Crystal	Symmetry	Case	Theory	Surface energy [J/m2]
orthorhombic Mo5Ta7	Cmmm, no. 65	(130) surface plane	r2SCAN meta-GGA	2.82
orthorhombic Ga3Ni4Y2	Cmce, no. 64	(021) surface plane, nonmagnetic calculation	r2SCAN meta-GGA	1.42
triclinic In2SeS5	P1, no. 1	(2-21) surface plane	r2SCAN+rVV10	0.33
orthorhombic Pd3CaSr2O6	Fmmm, no. 69	(111) surface plane	r2SCAN meta-GGA	0.97